Calculations on Ir2ZnS4 in Fd-3m with r2SCAN meta-GGA yield an elastic constant C11 of 188 GPa, an elastic constant C12 of 88.3 GPa and an elastic constant C44 of 59.1 GPa. With r2SCAN meta-GGA, we obtain for YNaRbF5 in C2/c a formation enthalpy of -3.67 eV atom⁻¹. With r²SCAN+rVV10, we obtain for C11H11N3S2 in P-1 a m* of holes at 10° from the a-axis of 6.2 m_e and a m_h* (10° from b*) of 20 m_e. With r2SCAN meta-GGA, we obtain for AlLaBa in Cmcm a per-atom electron population of the occupied Al(3p) states of 2.3 and an occupied Al 3p band centre relative to E_F of -1.42 eV. With r2SCAN meta-GGA, we obtain for MnMoV6 in P4/mmm a calculated bandgap energy of 0.00 eV. With r²SCAN+U, we obtain for TiNiF6 in R-3 a rigidity modulus of 33.6 GPa, an E of 68.2 GPa, a Poisson coefficient of 0.01, a ρ_calc of 3.63 g/cc, an incompressibility K of 18.4 GPa and a Ranganathan–Ostoja-Starzewski anisotropy index of 3.4. Calculations on CaHgP2O7 in P-1 with r2SCAN meta-GGA yield an electron band mass of 0.65 m_e. With r²SCAN+rVV10, we obtain for C9H7I2Mo in P-1 a compression modulus of 11 GPa. With r2SCAN meta-GGA, we obtain for Sn3Pd in Cmce a Pd–Sn nearest-neighbor distance of 2.81 Å. With r2SCAN meta-GGA, we obtain for Ga3PdLaGe in I4mm an ε″ (interband, 0.5 eV) of 74, an ε″ (interband, 0.75 eV) of 57, an ε″ (interband, 1 eV) of 38, an ε″ (interband, 1.25 eV) of 22, an ε″ (interband, 1.5 eV) of 21 and an ε″ (interband, 2 eV) of 23. Calculations on Gd3Sn7 in Cmmm with r2SCAN meta-GGA yield a CIELAB lightness L* of 83, an a* coordinate in CIELAB color space of 1, a b* value of -1 and a colour coordinate C* (CIELAB) of 1. With r2SCAN meta-GGA, we obtain for Al4GaNi2 in R-3m a bare plasma frequency ω_pl of 6.50 eV, an rms band velocity at the Fermi level of 7.90 ×10⁵ m/s, a bulk resistivity × electron mean free path of 9.66 ×10⁻¹⁶ Ω m², a minimum plasma frequency of 4.83 eV, a largest principal plasma frequency of 7.19 eV and a ρ_0λ along the best axis of 8.21 ×10⁻¹⁶ Ω m².